α-cristobalite SiO2(101) with 4.9 × 10¹⁴ F atoms per cm², etch step (*O)3SiF + F(g) → (*O)2SiF2 + *O• (F• breaking the Si-O back bond, from the Si side), in-plane supercell area: 1.63 nm2 by r²SCAN+rVV10 → bond distance of the new Si–F bond in the final state 1.57 Å
Si(100)(2×1)-H, one H atop each dimer atom, etch step (*Ge)2(*SiH)SiF + HF(g) + H2O(g) → (*Ge)2SiF2 + *SiH2 + H2O(g) (HF breaking the Si-Si dimer bond, with H2O as the proton's relay; Ge in place of two of the site's Si neighbours), in-plane supercell area: 1.18 nm2 by r²SCAN+rVV10 → bond distance of the new Si–F bond in the final state 1.59 Å, bond distance of the new Si–H bond in the final state 1.48 Å
β-Si3N4(0001) with surface densities of 6.0 NH2/nm² and 6.0 NH/nm², etch step (*N)2(*NH)SiF + COF2(g) → (*N)2SiF2 + *NH(COF) (COF2 breaking the Si-N back bond (to *NH)), in-plane supercell area: 1.50 nm2 by r²SCAN+rVV10 → bond distance of the new Si–F bond in the final state 1.64 Å, bond distance of the new N–C bond in the final state 1.34 Å